Q: What does r2SCAN meta-GGA give for CsAgTe (P4/nmm)?
A: The optical dielectric constant is 6.00.